DFT results

## amorphous ternary oxide containing indium and zinc in a mole ratio of 2 to 1, O atom (bonded to 3 In; 2.98 Å from the defect) at interstitial H (charge -1; as H on metal; nearest metals Zn at 1.7 Å, In at 2.0 Å, Zn at 2.5 Å, In at 3.1 Å and In at 3.3 Å)
DFT-r2SCAN results
remark: such values missed their lab check; a learned potential made the glass; usually not the lowest form at this charge; includes a lasting rearrangement of the glass
¹⁷O NMR quadrupolar coupling parameter C_Q: 3.59 MHz
quadrupolar asymmetry: 0.34

## amorphous 1:3:6 indium-gallium-zinc oxide, O atom (bonded to 1 In, 1 Ga and 1 Zn; 3.79 Å from the defect) at interstitial H (charge -1; as H on metal; nearest metals Zn at 1.7 Å, Zn at 1.7 Å, Zn at 3.1 Å, Zn at 3.1 Å and Zn at 3.3 Å)
HSE06 on r2SCAN geometries results
remark: such values missed their lab check; a learned potential made the glass; usually not the lowest form at this charge
¹⁷O NMR quadrupolar coupling parameter C_Q: 5.73 MHz

## amorphous ternary oxide containing indium and gallium in a mole ratio of 1 to 2, O atom (bonded to 2 In and 2 Ga; 3.85 Å from the defect) at interstitial H (charge -1; as H on metal; nearest metals Ga at 1.7 Å, In at 1.9 Å, Ga at 3.1 Å, Ga at 3.2 Å and In at 3.2 Å)
HSE06 on r2SCAN geometries results
remark: such values missed their lab check; a learned potential made the glass; usually not the lowest form at this charge; includes a lasting rearrangement of the glass
¹⁷O NMR quadrupolar coupling parameter C_Q: -1.30 MHz

## InGaZnO4 in a low-density amorphous state at 4.75 g/cm³, O atom (bonded to 2 In, 1 Ga and 1 Zn; 3.38 Å from the defect) at an O vacancy (charge +2; the missing O was bonded to 1 In and 3 Zn; nearest metals Zn at 2.0 Å, Zn at 2.5 Å, In at 2.5 Å, Zn at 2.9 Å and Zn at 3.2 Å)
HSE06 on r2SCAN geometries results
remark: such values missed their lab check; a learned potential made the glass
¹⁷O NMR quadrupolar coupling parameter C_Q: 3.54 MHz